Q: What does DFT-r2SCAN give for Pt2Ba3O7 (No. 9)?
A: The K0 is 81 GPa.